First-principles data

| crystal | system | theory | remark | average length of the stretching bonds [Å] | axial component of the bond's Cartesian interatomic force constant [eV/Å²] |
|---|---|---|---|---|---|
| Si(100)-(2×1), with one OH and one H on each dimer, and every OH on the same side of the row | band of the Si-O stretch of OH bonded to Si (one mode per cell) at the reacting site after the step O-H* + Hf(NEtMe)4 → O-Hf(NEtMe)3* + HNEtMe, 1.2 nm² cell | r2SCAN+rVV10 | the product may have lower forms | 1.651 | 24.4 |
| amorphous SiO₂ with a surface OH density of 4.1 nm⁻² | band of the symmetric Si-Cl stretch of Cl bonded to Si (mixed with the skeletal bend at SiH bonded to two Cl and O; one mode per cell) at the reacting site after the step O-H* + SiHCl3 → O-SiHCl2* + HCl, simulation cell of 1.5 nm² | r2SCAN+rVV10 | one small patch, and a learned potential made the glass; the product may have lower forms | 2.050 | 14.3 |